When rhombohedral Sr7CaNi2S12 (space group R32, #155) is calculated with r2SCAN, the average electron effective mass is 0.70 m_0.
We ran LDA on tetragonal Ba2TeH2 (space group I4/mmm, #139) and found that its average electron effective mass is 0.40 m_0.
When monoclinic MgBrAt (space group C2/m, #12) is calculated with r2SCAN+D4+SOC, the average electron effective mass is 0.22 m_0.
We ran BEEF-vdW on In2Al2PSb3 (space group Cm) (remark: doubtful: the gap is so narrow that the bands may be inverted) and found that its average electron effective mass is 0.06 m_0.
We ran PBEsol on rhombohedral Lu4SnGe3O14 (space group R-3m, #166) and found that its average electron effective mass is 0.31 m_0.
We ran r2SCAN on monoclinic CuGaOS (space group P21/c, #14) and found that its average electron effective mass is 0.17 m_0.
We ran LDA on Cd2Zn2Hg2S5Te (space group P1) and found that its average electron effective mass is 0.08 m_0.
We ran PBEsol on rhombohedral Ca2AlGa3B4O14 (space group R3, #146) and found that its average electron effective mass is 0.61 m_0.
When tetragonal Zn2GeTe4 (space group I-42m, #121) is calculated with PBEsol, the average electron effective mass is 0.40 m_0.
When trigonal CsAgSnCl6 (space group P312, #149) is calculated with PBEsol, the average electron effective mass is 1.09 m_0.
We ran rVV10 on rhombohedral SrTl2O2 (space group R-3m, #166) and found that its average electron effective mass is 0.24 m_0.
When tetragonal BeCd4Se4S (space group I-4, #82) is calculated with r2SCAN, the average electron effective mass is 0.14 m_0.
When SrAs2SeS3 (space group P1) is calculated with PBEsol, the average electron effective mass is 0.30 m_0.
When Ba3Sr3TiO8 (space group C2/m) is calculated with HSE06 (remark: doubtful: two programs disagree under PBEsol), the average electron effective mass is 0.61 m_0.
When monoclinic Sr4TeSeH4 (space group P2/m, #10) is calculated with r2SCAN, the average electron effective mass is 0.44 m_0.
When monoclinic MgZnGeSiO6 (space group Cc, #9) is calculated with PBEsol, the average electron effective mass is 0.38 m_0.